[vdW-DF3-opt1] trigonal IrGe₄ (space group P3₁21, #152), Bi substitutional on Ir, 1 of 6 replaced: density of electronic states g(E) within roughly 0.4 eV on either side of the Fermi level = 0.309 states/eV per atom
[optB86b-vdW] tetragonal Rh₁₄CuAl (space group P4/mmm, #123), neutral Cu-on-Rh antisite defect (site 2 of 5), 32-site supercell: density of electronic states g(E) within roughly 0.4 eV on either side of the Fermi level = 1.346 states/eV per atom
[DFT (PBEsol)] cubic TaRu₂Fe (space group Fm3̄m, #225), neutral Ru-on-Ta antisite defect, 32-site supercell (remark: doubtful): density of electronic states g(E) within roughly 0.4 eV on either side of the Fermi level = 0.792 states/eV per atom, spin polarization P close to the Fermi level = -13.18 %, total spin magnetic moment of the cell = 34.12 μB, largest atomic spin magnetic moment = 3.149 μB
[DFT (PBEsol)] monoclinic La₈SbPTe₆ (space group C2/m, #12): density of electronic states g(E) within roughly 0.4 eV on either side of the Fermi level = 0.578 states/eV per atom, ΔE_mix vs. R3̄m La₄PTe₃ and R3̄m La₄SbTe₃ = 5.206 meV per atom
[HSE06 hybrid DFT] hexagonal Ti₂ZnN (space group P6₃/mmc, #194): density of electronic states g(E) within roughly 0.4 eV on either side of the Fermi level = 0.359 states/eV per atom
[HSE06 hybrid DFT] cubic BaNbO₃, Yb substitutional on Ba, 1 of 8 replaced (remark: doubtful): density of electronic states g(E) within roughly 0.4 eV on either side of the Fermi level = 0.245 states/eV per atom
[DFT (PBEsol)] monoclinic La₄RhIn (space group C2/c, #15): density of electronic states g(E) within roughly 0.4 eV on either side of the Fermi level = 1.061 states/eV per atom
[r2SCAN meta-GGA] tetragonal Ni₁₄GaAl (space group P4/mmm, #123), neutral Al-on-Ni antisite defect (site 3 of 5), 32-site supercell: density of electronic states g(E) within roughly 0.4 eV on either side of the Fermi level = 0.911 states/eV per atom, spin polarization P close to the Fermi level = -61.24 %, total spin magnetic moment of the cell = 14.67 μB, largest atomic spin magnetic moment = 0.857 μB
[DFT (PBEsol)] orthorhombic In₂AlGaNAs₃ (space group Aem2, #39): density of electronic states g(E) within roughly 0.4 eV on either side of the Fermi level = 0.067 states/eV per atom, ΔE_mix vs. Pmm2 In₂Al₂NAs₃ and Pmm2 In₂Ga₂NAs₃ = 1.498 meV per atom
[r2SCAN+SOC] tetragonal TaW₂Mo₅ (space group I4/mmm, #139), vanadium substitutional on W, 1 of 8 replaced: density of electronic states g(E) within roughly 0.4 eV on either side of the Fermi level = 0.451 states/eV per atom
[r2SCAN meta-GGA] Pt5AgZn6 (space group Cmmm), neutral Pt vacancy (site 3 of 3), 36-atom cell: density of electronic states g(E) within roughly 0.4 eV on either side of the Fermi level = 0.218 states/eV per atom
[HSE12] MAX-phase Mo₂GaC: density of electronic states g(E) within roughly 0.4 eV on either side of the Fermi level = 0.385 states/eV per atom
[r2SCAN meta-GGA] tetragonal Sc₅CSe₄ (space group I4/m, #87), I substitutional on Se, 1 of 12 replaced: density of electronic states g(E) within roughly 0.4 eV on either side of the Fermi level = 0.489 states/eV per atom
[HSE06 hybrid DFT] tetragonal ScMn₄Al₈ (space group I4/mmm, #139): density of electronic states g(E) within roughly 0.4 eV on either side of the Fermi level = 0.333 states/eV per atom
[DFT (PBEsol)] monoclinic Nb₆C₅ (space group C2/m, #12), Na substitutional on Nb (site 1 of 2), 1 of 18 replaced: density of electronic states g(E) within roughly 0.4 eV on either side of the Fermi level = 0.298 states/eV per atom
[vdW-DF-C09] tetragonal Ca₂RuIr₃Si₄ (space group P4̄m2, #115), La substitutional on Ca, 1 of 8 replaced: density of electronic states g(E) within roughly 0.4 eV on either side of the Fermi level = 0.459 states/eV per atom
[DFT-LDA] L10 NiPt, Ag substitutional on Ni, with 12.5% silver: density of electronic states g(E) within roughly 0.4 eV on either side of the Fermi level = 1.616 states/eV per atom, spin polarization P close to the Fermi level = -25.38 %, total spin magnetic moment of the cell = 6.213 μB, largest atomic spin magnetic moment = 0.642 μB
[rev-vdW-DF2] orthorhombic Nb₂WSiGe (space group Pmc2₁, #26): density of electronic states g(E) within roughly 0.4 eV on either side of the Fermi level = 0.595 states/eV per atom
[BEEF-vdW] monoclinic La₄BiAs₂ (space group P2₁/m, #11): density of electronic states g(E) within roughly 0.4 eV on either side of the Fermi level = 0.870 states/eV per atom
[r2SCAN+D3(BJ)] hexagonal GaAl₅ (space group P6̄m2, #187), Sn substitutional on Ga, 1 of 4 replaced: density of electronic states g(E) within roughly 0.4 eV on either side of the Fermi level = 0.369 states/eV per atom
[BLYP] tetragonal Ba₂MgAl₃Ge₄ (space group P4̄m2, #115), neutral Ge vacancy (site 2 of 3), 30-site supercell: density of electronic states g(E) within roughly 0.4 eV on either side of the Fermi level = 0.267 states/eV per atom
[r2SCAN meta-GGA] tetragonal TiCo₂Ni₃Al₄ (space group P4mm, #99), Zn substitutional on Al (site 3 of 4), 1 of 16 replaced: density of electronic states g(E) within roughly 0.4 eV on either side of the Fermi level = 0.630 states/eV per atom
[r2SCAN meta-GGA] rhombohedral Mg₂Pd₃Sn₂ (space group R3m, #160), Ag substitutional on Pd (site 2 of 3), 1 of 12 replaced: density of electronic states g(E) within roughly 0.4 eV on either side of the Fermi level = 0.363 states/eV per atom
[DFT (PBEsol)] tetragonal TiRh₃In₂ (space group P4/mmm, #123): density of electronic states g(E) within roughly 0.4 eV on either side of the Fermi level = 0.566 states/eV per atom